Simulation summary

formula  space group  system  method  density of states within about 0.2 eV of the Fermi level [states/eV per atom]
IrIn4  Im-3m  on the lattice of CoIn4  PBEsol  0.735